Calculated properties

Task: estimate the DFT-r2SCAN result for NaMgCuF6 (P312).
Answer: formation energy from the elements -2.72 eV per atom